amorphous Si3N4 with 4.3 NH2 and 4.3 NH per nm², tricarbonyl(trimethylenemethane)ruthenium adsorbed on a full inhibitor layer of trichloro(propyl)silane (bound by Si(nPr)Cl3 + H* → SiC3H7Cl2* + HCl; 2.6 per nm²), 1.16 nm² cell, gas at 10 Pa
functional: transition-state theory on rev-vdW-DF2//r²SCAN+rVV10
remark: not checked against measurements; one patch of a glass that a learned potential made; the slab has a lower form; with estimated vibrations
log10 of the equilibrium fractional coverage by the intact molecule, ignoring reactions (250 °C): -9.1

amorphous SiO2 with 4.1 OH per nm², H2O adsorbed on a full inhibitor layer of ethanol (bound by EtOH + OH* → C2H5O* + H2O; 3.4 per nm²), 1.45 nm² cell, gas at 10 Pa
functional: transition-state theory on rev-vdW-DF2//r²SCAN+rVV10
remark: r2SCAN+rVV10 missed its lab check on layers' densities and losses; one patch of a glass that a learned potential made; the slab has a lower form
log10 of the equilibrium fractional coverage by the intact molecule, ignoring reactions (250 °C): -7.5

bare W(110), methanesulfonic acid adsorbed, 1.13 nm² cell, gas at 10 Pa
functional: transition-state theory on rev-vdW-DF2//r²SCAN+rVV10
remark: this method missed its lab check on desorption; a lower, reacted state exists
log10 of the equilibrium fractional coverage by the intact molecule, ignoring reactions (250 °C): -3.4

amorphous Al₂O₃ surface with an OH density of 7.2 nm⁻², hexafluoroacetylacetone (enol) adsorbed, supercell area 1.11 nm², p_gas = 10 Pa
functional: transition-state theory on rev-vdW-DF2//r²SCAN+rVV10
remark: not checked against measurements; one patch of a glass that a learned potential made; the slab has a lower form
log10 of the equilibrium fractional coverage by the intact molecule, ignoring reactions (250 °C): -4.1